Computed values

According to transition-state theory on optB88-vdW//r2SCAN+rVV10 (no better than guessing on published processes), the initial uptake of HfCl4 after the inhibitor diethyl sulfide (100 Pa; a layer with a one-molecule gap in each cell wherever it stays) on clean Ru(0001) vs. amorphous HfO₂ with 6.7 OH/nm² (at 10 Pa precursor) (remark: r2SCAN+rVV10 missed its lab check on sticking probabilities; first steps on ideal surfaces, not a film's selectivity; one patch of a glass that a learned potential made; this approach missed its lab check on selectivity; uptake on HfO2 may be too high; uptake on Ru(0001) is rough) has a log10 of the relative uptake rate on Ru(0001) versus HfO₂ at 150 °C of 0.0, a log10 of the relative uptake rate on Ru(0001) versus HfO₂ at 250 °C of 0.0 and a log10 of the relative uptake rate on Ru(0001) versus HfO₂ at 350 °C of 0.0.